DFT results

Calculations on HfZrPtS6 (P3m1) (+0.75% biaxial strain in the (0001) plane) with HSE06+D3(BJ) yield an atomic volume of 20.2 Å³/atom.